Computed values

Compound, Space group, System, Theory, Remark, Result
amorphous InGaZnO₄ with 6.9 OH/nm², -, "band of the Si-H stretch of SiH2 bonded to N and O (the lower in wavenumber of 2 such; one mode per cell) at the reacting site before the step O-SiH2(NEt2)* + H2O → O-SiH2(OH)* + HNEt2 (earlier: SiH2(NEt2)2 binds at O-H and loses NEt2 as HNEt2), simulation cell of 1.2 nm²", rev-vdW-DF2, "such values missed their lab check in r2SCAN+rVV10; one small patch, and a learned potential made the glass", wave number (harmonic) 2067 cm⁻¹
α-cristobalite SiO2(101) with 4.9 single silanols per nm², -, "band of the Si-O stretch of OH bonded to Si (mixed with the bend of OH bonded to Si; motion of the slab's own bonds; the lower in wavenumber of 2 such; 2 modes per cell) at the reacting site before the step O-SiMe3* + SiH(NMe2)3 → O-SiH(NMe2)2* + SiMe3(NMe2) (earlier: SiMe3(NMe2) binds at O-H and loses NMe2 as HNMe2), 1.6 nm² cell", rev-vdW-DF2, such values missed their lab check in r2SCAN+rVV10, intensity-weighted harmonic frequency ΣI_iω_i/ΣI_i 876 cm⁻¹
clean Ta(110) surface, -, "band of the skeletal bend at CH bonded to two C and two Ta (mixed with the symmetric Ta-C stretch of CH bonded to two C and two Ta; the lower in wavenumber of 2 such; 2 modes per cell) at the reacting site after the step RuCp2 → Ru(C5H5)* + C5H5*, simulation cell of 1.2 nm²", r²SCAN+rVV10, such values missed their lab check in r2SCAN+rVV10; the product may have lower forms, intensity-weighted harmonic frequency ΣI_iω_i/ΣI_i 531 cm⁻¹; harmonic vibrational frequency upon H-to-D isotopic substitution 459 cm⁻¹
rhombohedral lanthanum aluminate, "R-3c, rhombohedral", "H interstitial defect, charge -1, Ci symmetry, local vibrational mode: the 2nd highest of 3", r²SCAN, -, wave number within the harmonic approximation 1120 cm⁻¹; vibrational wavenumber in the harmonic approximation using a cell with 80 sites and a single k point 1147 cm⁻¹; harmonic vibrational frequency of the deuterated defect (H → D) 824 cm⁻¹
bare Ir(111), -, "band of the in-plane vibration of H bonded to three Ir (the higher in wavenumber of 2 such; one mode per cell) at the reacting site before the step F* + H* → HF (earlier: HF dissociates at a bond to H), 1.0 nm² cell", rev-vdW-DF2, such values missed their lab check in r2SCAN+rVV10, wave number (harmonic) 640 cm⁻¹
amorphous HfO₂ with 6.7 OH/nm², -, "band of the O-H stretch of hydrogen-bonded OH bonded to two Hf (one mode per cell) at the reacting site before the step O-H* + MoO2Cl2 → O-MoO2Cl* + HCl, simulation cell of 1.2 nm²", rev-vdW-DF2, "such values missed their lab check in r2SCAN+rVV10; one small patch, and a learned potential made the glass", wave number (harmonic) 3329 cm⁻¹
Si(100)-2×1 saturated with one OH and one H per dimer (OH groups aligned on one side of the row), -, "band of the Si-O stretch of OH bonded to Si (one mode per cell) at the reacting site after the step O-H* + MoO2Cl2 → O-MoO2Cl* + HCl, simulation cell of 1.2 nm²", r²SCAN+rVV10, the product may have lower forms, wave number (harmonic) 795 cm⁻¹; harmonic vibrational frequency upon H-to-D isotopic substitution 796 cm⁻¹
"AlN(10-10), with one NH2 on each top Al and one H on each top N", -, "band of the scissor of NH2 bonded to Al and Hf (one mode per cell) at the reacting site after the step N-H* + N-Hf(NH2)3* → (N)2Hf(NH2)2* + NH3 (earlier: HfCl4 binds at N-H and loses Cl as HCl, then NH3 replaces the grafted group's Cl with NH2, releasing HCl (three times)), 0.9 nm² cell", rev-vdW-DF2, the product may have lower forms, wave number (harmonic) 1431 cm⁻¹
clean Rh(111) surface, -, "band of the C-O stretch of CO bonded to Ni and Rh (2 modes per cell) at the reacting site after the step Ni(CO)4 → Ni(CO)3* + CO*, simulation cell of 1.0 nm²", rev-vdW-DF2, such values missed their lab check in r2SCAN+rVV10; the product may have lower forms, intensity-weighted harmonic frequency ΣI_iω_i/ΣI_i 1859 cm⁻¹
β-phase Si₃N₄ (0001) surface with areal densities of 6.0 NH₂/nm² and 6.0 NH/nm², -, "band of the wag of NH2 bonded to Hf and Si (mixed with the twist of NH2 bonded to Hf and Si; the higher in wavenumber of 2 such; one mode per cell) at the reacting site before the step N-H* + N-Hf(NH2)3* → (N)2Hf(NH2)2* + NH3 (earlier: HfCl4 binds at N-H and loses Cl as HCl, then NH3 replaces the grafted group's Cl with NH2, releasing HCl (three times)), simulation cell of 1.5 nm²", GGA-PBEsol, such values missed their lab check in r2SCAN+rVV10, wave number (harmonic) 931 cm⁻¹
clean Ru(0001) surface, -, "band of the skeletal bend at Si bonded to three F and two Ru (mixed with the symmetric Ru-Si stretch of Si bonded to three F and two Ru; the higher in wavenumber of 2 such; one mode per cell) at the reacting site before the step F* + SiF3* → SiF4 (earlier: SiF4 dissociates at its bond to F), simulation cell of 1.0 nm²", GGA-PBEsol, such values missed their lab check in r2SCAN+rVV10, wave number (harmonic) 429 cm⁻¹
"Ge(100)-(2×1), with one H on each dimer atom", -, "band of the C-C stretch of CH3 bonded to C (mixed with the rock of CH3 bonded to C; the higher in wavenumber of 2 such; one mode per cell) at the reacting site after the step Ge-H* + Hf(NEtMe)4 → Ge-Hf(NEtMe)3* + HNEtMe, 1.3 nm² cell", GGA-PBEsol, the product may have lower forms, wave number (harmonic) 1045 cm⁻¹
hydrogen-terminated Si-face 4H-SiC(0001) surface (one H on each surface Si), -, "gain peak (mostly the rock of CH3 bonded to N; the highest in wavenumber of 3 such) in the infrared difference spectrum (after less before, reacting groups only, field normal to the surface, 20 cm-1 line width) of the step Si-H* + Hf(NMe2)4 → Si-Hf(NMe2)3* + HNMe2, simulation cell of 1.0 nm²", r²SCAN+rVV10, the product may have lower forms, wave number (harmonic) 1277 cm⁻¹
clean Al(111) surface, -, "band of the C-C stretch of CH3 bonded to C (mixed with the wag of CH2 bonded to C and Ru; rock of CH2 bonded to C and Ru; the higher in wavenumber of 2 such; one mode per cell) at the reacting site after the step Ru(dmbd)(CO)3 → Ru(dmbd)(CO)2* + CO* (dmbd = 2,3-dimethylbutadiene), simulation cell of 1.1 nm²", rev-vdW-DF2, such values missed their lab check in r2SCAN+rVV10; the product may have lower forms, wave number (harmonic) 892 cm⁻¹
wurtzite zinc oxide, -, "Al-Na pair (Al_Zn–Na_Zn), charge 0, C1 symmetry, local vibrational mode: the 2nd highest of 7, mainly a stretch of O-Al", PBEsol at r²SCAN's lattice, "its lab check passed, but had no case like this", wave number within the harmonic approximation 668 cm⁻¹
clean Co(0001) surface, -, "band of the symmetric Co-N stretch of NH bonded to C and two Co (mixed with the motion of the slab's own bonds; one mode per cell) at the reacting site after the step aniline → NHPh* + H* (aniline dissociates at a bond to H), simulation cell of 0.8 nm²", rev-vdW-DF2, such values missed their lab check in r2SCAN+rVV10; the product may have lower forms, wave number (harmonic) 334 cm⁻¹
cubic indium oxide, -, "W-O pair (W_In–Oᵢ), charge +1, C1 symmetry, local vibrational mode: the 3rd highest of 5, mostly of atoms other than the defect's O", PBEsol at r²SCAN's lattice, "its lab check passed, but had no case like this", wave number within the harmonic approximation 666 cm⁻¹
alpha-gallium nitride, -, "Be-F pair (Be_Ga–F_N), charge -1, C1 but nearly Cs symmetry, local vibrational mode: the 2nd highest of 4, in a phonon gap", HSE06 at r²SCAN's lattice, "its lab check passed, but had no case like this", wave number within the harmonic approximation 479 cm⁻¹
2H-WSe2, P63/mmc, "O on Se's site next to O on Se's site, 2H polytype, at the measured lattice, charge 0, D3h symmetry, local vibrational mode: the highest of 4, shared by the defect's O and O", GGA-PBEsol, -, wave number within the harmonic approximation 658 cm⁻¹
zinc-blende InP, F-43m, "Mg on In's site next to P on In's site, charge +1, Cs symmetry, local vibrational mode: the 9th highest of 12 found about its light atoms, in a phonon gap", r²SCAN, "its lab check passed, but had no case like this; further local modes may be missing", wave number within the harmonic approximation 206 cm⁻¹; ω_harm (²⁶Mg substituted for ²⁴Mg at the defect Mg) 204 cm⁻¹
ZnTe (zinc telluride), "F-43m, cubic", "P-vacancy pair (P_Te–V_Te), charge +1, Cs symmetry, local vibrational mode: the highest of 4, mainly a stretch of Zn-P", HSE06 at r²SCAN's lattice, -, vibrational wavenumber in the harmonic approximation using a cell with 64 sites and a single k point 382 cm⁻¹
cubic Sc2O3, Ia-3, "N on O's site next to Zr on Sc's site, charge -2, C1 symmetry, local vibrational mode: the only one", r²SCAN, "its lab check passed, but had no case like this; may lie within the host's longitudinal optical band", wave number within the harmonic approximation 723 cm⁻¹; localised-mode wavenumber in the harmonic approximation for ¹⁵N rather than ¹⁴N on the defect's N site 718 cm⁻¹; harmonic vibrational wavenumber after ¹⁶O → ¹⁸O isotopic substitution of one O atom near the defect 720 cm⁻¹
monoclinic gallium oxide, -, "Si-O pair (Si_Ga–Oᵢ), charge +1, at a 4-fold site of Ga and a 3-fold site of O, Cs symmetry, local vibrational mode: the 2nd highest of 5", r²SCAN, "its lab check passed, but had no case like this", wave number within the harmonic approximation 945 cm⁻¹; wavenumber ν̃ in the harmonic approximation (Si-30 replacing Si-28 on the defect's Si site) 933 cm⁻¹; harmonic wavenumber after ¹⁶O → ¹⁸O isotopic substitution of the defect's oxygen 942 cm⁻¹; harmonic LVM frequency with one ¹⁶O located 1.64 Å from the defect Si replaced by ¹⁸O 936 cm⁻¹
zinc-blende ZnSe, -, "Li-H pair (Li_Zn–Hᵢ), charge 0, C3v symmetry, local vibrational mode: the 2nd highest of 3, 2-fold degenerate", r²SCAN, the cell may be too small, wave number within the harmonic approximation 464 cm⁻¹; vibrational wavenumber in the harmonic approximation using a cell with 64 sites and a single k point 468 cm⁻¹; harmonic vibrational frequency of the deuterated defect (H → D) 459 cm⁻¹; harmonic vibrational wavenumber after ⁷Li → ⁶Li substitution of the defect Li atom 496 cm⁻¹
zircon (ZrSiO₄), -, "H interstitial defect, charge -1, C2h symmetry, local vibrational mode: the 2nd highest of 2, a bend or wag of H across its bonds to Si and Si", r²SCAN, -, wave number within the harmonic approximation 1438 cm⁻¹
zinc-blende ZnS, F-43m, "Cl on S's site next to interstitial H, charge 0, C2v symmetry, local vibrational mode: the highest of 4, an asymmetric Zn-H-Zn stretch", RPBE at r²SCAN's lattice, "rough, as the stretch pulls hard on its neighbours", vibrational wavenumber in the harmonic approximation using a cell with 64 sites and a single k point 1618 cm⁻¹
cubic BAs, F-43m, "vacancy of As next to interstitial H, charge +1, C3v symmetry, local vibrational mode: the 3rd highest of 3 found about its light atoms, mostly of atoms other than the defect's H, in a phonon gap", PBEsol at r²SCAN's lattice, "its lab check passed, but had no case like this", vibrational wavenumber in the harmonic approximation using a cell with 64 sites and a single k point 487 cm⁻¹
"half a monolayer of O in threefold-hollow sites on W(110), 2×1", -, "band of the rock of CH3 bonded to N (mixed with the antisymmetric N-C stretch of CH3 bonded to N; the 3rd highest in wavenumber of 3 such; 2 modes per cell) at the reacting site after the step SiMe3(NMe2) → SiMe3* + NMe2*, simulation cell of 1.1 nm²", r²SCAN+rVV10, such values missed their lab check in r2SCAN+rVV10; the product may have lower forms, intensity-weighted harmonic frequency ΣI_iω_i/ΣI_i 1098 cm⁻¹